DFT results

We ran SevenNet-l3i5 (machine-learned potential) on tetragonal ordered Sn₀.₅Ge₀.₅O₂ (I4₁md, #109) and found that its energy of mixing ΔE_mix (reference states: SnO₂ and GeO₂, both in space group P42/mnm) is 42.90 meV/atom.